A C atom (in C2H5; bonded to 2 H and C, and to Si of the surface) of reacted AlEt3 (split into C4H10Al (on O) and C2H5 (on Si)) on CH3-terminated amorphous SiO2 (4.1 Si-CH3 nm⁻²) (coverage 0.69 per nm²) was studied in HSE06 ΔSCF on r2SCAN+rVV10 geometries (remark: its lab check passed, but had no case like this; one small patch, and a learned potential made the glass; other products may be lower), where its binding energy E_b of the carbon 1s level with respect to the vacuum level of the surface without adsorbates (calibrated to one measured line) equals 289.46 eV.